Formula	Symmetry	Theory	Magnetic moment [μB/atom]
Ga2SnI2	I-4m2	r2SCAN+rVV10	0.00